monoclinic HfO2 [P21/c], Ba_Hf-Lu_Hf associate / HSE06 (remark: the host may rearrange around Ba_Hf–Lu_Hf(-1)) / spin magnetic moment in the -1 charge state 0 Bohr magnetons